Calculated properties

Compound & Symmetry & Case & Functional & Remark & Surface energy [J/m²] \\
\hline
Mg3ZnS4 & Pmn2_1 & (230)-oriented surface & DFT (r2SCAN) & - & 0.59 \\
Gd2Si2O7 & P4_12_12 & (001)-oriented surface & DFT (r2SCAN) & - & 1.07 \\
AgZnInSe3 & Cm & (010)-oriented surface & r2SCAN+rVV10 & - & 0.46 \\
Li4In6Se11 & C2 & (111)-oriented surface & r2SCAN+rVV10 & perhaps lowered by a distortion & 0.64 \\